Calculated properties

wurtzite AlN (P63mc), Tc on Al's site, charge -1, spin 5/2, about C3v symmetry, nucleus: Tc with 4 N at 2.14 to 2.15 Å, part of the defect and with the most spin by DFT-HSE06 (remark: transition-metal guests' couplings missed their lab check; the orbital term is left out, and may be large) → ⁹⁹Tc Fermi-contact hyperfine constant -250 MHz, technetium-99 anisotropic hyperfine coupling b (A∥ = a + 2b) 0.36 MHz